First-principles data

formula, space group, system, method, remark, result
Pd2AuZn3 intermetallic, P4/mmm, at 10 GPa, PET-MAD-S 1.6 (machine-learned potential), -, V/N 13.6 A^3/atom
Mg4TaNbN6, C2, -, rVV10, -, "theoretical direct gap E_g,dir 1.330 eV"
Mg4CuAg, P4/mmm, -, DFT (LDA), -, formation energy per atom -0.12 eV/atom
TiAg5 intermetallic, P-62m, lattice parameters set to ScAg5 values, DFT-PBEsol, -, intrinsic resistivity at 300 K 28.3 uOhm cm
AgLaYAl intermetallic, F-43m, -, MACE-MPA-0 (machine-learned potential), -, V/N 26.1 A^3/atom
TiHfGa6, P4/mmm, -, DFT-PBEsol, -, intrinsic resistivity at 300 K 18.0 uOhm cm
cubic Na3Sb, Fm-3m, "(001) biaxial strain, ε = +0.75%", DFT-PBEsol, -, E_strained − E_unstrained 0.140 meV per atom; average of the two in-plane principal stresses (tension taken as positive) 0.117 GPa
NaAu intermetallic, Fm-3m, -, GLLB-SC, -, "theoretical direct gap E_g,dir 3.773 eV"
BaMg2Cu2, I4/mmm, on the lattice of CaMg2Cu2, DFT-PBEsol, -, DOS within ~0.2 eV of E_F 0.521 states/eV per atom
AlInPAs, P3m1, -, PET-OMAD-S (machine-learned potential), -, G_H 31.75 GPa; E_VRH 81.84 GPa; elastic constant C11 109.1 GPa; elastic constant C12 47.51 GPa; elastic constant C13 34.68 GPa; elastic constant C33 130.0 GPa
CdPbSrO2ICl, Cm, -, DFT-PBEsol, -, "hole effective mass (harmonic mean over directions) 0.998 m_0; G_H 14.09 GPa; E_VRH 36.43 GPa; Poisson's ratio from the Hill-averaged bulk and shear moduli 0.292; speed of sound (longitudinal, polycrystalline) 2.820 km/s"
TaNiSi, F-43m, at 5 GPa, MACE-MPA-0 (machine-learned potential), -, V/N 14.6 A^3/atom
ScZrV2Sb2 (scandium zirconium vanadium antimonide), I4mm, -, PET-OMAD-S (machine-learned potential), -, V/N 18.7 A^3/atom
ZnK2GeO4, I-4, -, BLYP+U, doubtful, hole effective mass (harmonic mean over directions) 5.026 m_0
InGaAl3N5 (indium gallium aluminum nitride), Imm2, -, TASK, doubtful, hole effective mass (harmonic mean over directions) 0.683 m_0
Co2VSi3 (cobalt vanadium silicide), P-4m2, -, r²SCAN+rVV10, -, V/N 12.8 A^3/atom